Calculations on a surface Al atom (bonded to F and 4 O; 2.0 Å below the surface's top heavy atom) of amorphous Al2O3 with 7.2 F per nm² with PBEsol ΔSCF on r2SCAN+rVV10 geometries (remark: its lab check passed, but had no case like this; one small patch, and a learned potential made the glass; the surface is metastable, as it has a lower form; its calibration, in a metal, may not carry over) yield a core-level Al 2p3/2 binding energy (from the vacuum level, calibrated to one measured line) of 81.80 eV.